First-principles data

wurtzite GaN with As on 4.17% of the anion sites, stress-free, Ga48N46As2 cell | r2SCAN+rVV10 (remark: not checked against measurements) | ε11^S (static, ⊥ c) 10.01 | εzz (static, z ∥ c) at constant strain 11.36